DFT results

1. CdHg3Se2Te2 (Cmm2, orthorhombic): LDA shear modulus (Hill average) 14.17 GPa, Young's modulus (Hill average) 38.87 GPa, Poisson's ratio (Hill average) 0.372, longitudinal speed of sound in a polycrystal 3.027 km/s, transverse speed of sound in a polycrystal 1.367 km/s, elastic Debye temperature 146.3 K
2. CsK3Hg4Sb4 (P2/m): SevenNet-0+D3(BJ) (machine-learned potential) shear modulus (Hill average) 7.64 GPa, Young's modulus (Hill average) 20.39 GPa
3. CdZnO2 (Pmc21, orthorhombic): SevenNet-l3i5 (machine-learned potential) shear modulus (Hill average) 26.72 GPa, Young's modulus (Hill average) 74.28 GPa
4. Sn2PbGeSi8 (Cm, monoclinic): MACE-MPA-0 (machine-learned potential) shear modulus (Hill average) 29.48 GPa, Young's modulus (Hill average) 77.29 GPa, highest zone-centre vibration of the computed cell 389.1 cm⁻¹, energy of mixing from Sn3GeSi8 and Pb3GeSi8 in the Cm structure 2.417 meV/atom
5. YSiGeTaO8 (I-4, tetragonal): SevenNet-0 (machine-learned potential) shear modulus (Hill average) 57.82 GPa, Young's modulus (Hill average) 156.9 GPa, elastic constant C11 302.5 GPa, elastic constant C12 192.9 GPa, elastic constant C13 112.5 GPa, elastic constant C33 240.2 GPa
6. FeCo3 (P2/m, monoclinic): SevenNet-0 (machine-learned potential) shear modulus (Hill average) 80.91 GPa, Young's modulus (Hill average) 190.5 GPa, Poisson's ratio (Hill average) 0.177, longitudinal speed of sound in a polycrystal 4.752 km/s, transverse speed of sound in a polycrystal 2.977 km/s, elastic Debye temperature 444.6 K
7. Be2Zn2Se3Te (Pmm2, orthorhombic): PBE shear modulus (Hill average) 34.65 GPa, Young's modulus (Hill average) 87.36 GPa, highest zone-centre vibration of the computed cell 491.7 cm⁻¹, Poisson's ratio (Hill average) 0.261, longitudinal speed of sound in a polycrystal 4.670 km/s, transverse speed of sound in a polycrystal 2.657 km/s
8. Cu2InGaO4 (P-3m1, trigonal): MACE-MPA-0 (machine-learned potential) shear modulus (Hill average) 43.81 GPa, Young's modulus (Hill average) 118.1 GPa, elastic constant C11 176.9 GPa, elastic constant C12 83.61 GPa, elastic constant C13 87.25 GPa, elastic constant C33 336.9 GPa
9. Mg3SeO6 (R-3, rhombohedral): PBEsol shear modulus (Hill average) 82.41 GPa, Young's modulus (Hill average) 206.4 GPa, elastic constant C11 258.5 GPa, elastic constant C12 80.60 GPa, elastic constant C13 85.48 GPa, elastic constant C33 229.5 GPa
10. LaLuSc2Al4O12 (C2/m): MACE-MPA-0 (machine-learned potential) shear modulus (Hill average) 82.01 GPa, Young's modulus (Hill average) 211.3 GPa, highest zone-centre vibration of the computed cell 785.3 cm⁻¹, energy of mixing from LaScAl2O6 and LuScAl2O6 in the P-3m1 structure -6.157 meV/atom, Poisson's ratio (Hill average) 0.288, longitudinal speed of sound in a polycrystal 7.348 km/s
11. Sn3PbTe4 (Pm-3m, cubic): SevenNet-l3i5 (machine-learned potential) shear modulus (Hill average) 21.92 GPa, Young's modulus (Hill average) 55.26 GPa, energy of mixing from SnTe and PbTe in the Fm-3m structure 2.642 meV/atom, Poisson's ratio (Hill average) 0.261, longitudinal speed of sound in a polycrystal 3.194 km/s, transverse speed of sound in a polycrystal 1.818 km/s
12. CoNi2Ge6 (Immm, orthorhombic): MACE-MPA-0 (machine-learned potential) shear modulus (Hill average) 38.80 GPa, Young's modulus (Hill average) 105.1 GPa, highest zone-centre vibration of the computed cell 219.3 cm⁻¹, Poisson's ratio (Hill average) 0.354, longitudinal speed of sound in a polycrystal 4.886 km/s, transverse speed of sound in a polycrystal 2.324 km/s